{"formula": "bare Pt(111) surface", "case": "Mo(CO)6 adsorbed, 1.07 nm² cell", "xc": "r2SCAN+rVV10", "remark": "a lower, reacted state exists; its electronic state is in doubt", "shortest C–Pt distance between the molecule and the surface (C in the molecule, Pt in the surface) [angstrom]": 1.94, "shortest Mo–Pt distance between the molecule and the surface (Mo in the molecule, Pt in the surface) [angstrom]": 2.86, "largest Mo-C bond stretch on adsorption [%]": 12, "net Bader charge on the adsorbed molecule [e]": 0.10}